Calculated properties

hybrid DFT (HSE06) run on Al2NP (Pmn21), neutral O interstitial, 32-atom cell, from the pure elements (remark: doubtful: it includes the strain energy of another functional's geometry) finished: defect formation energy = -2.50 eV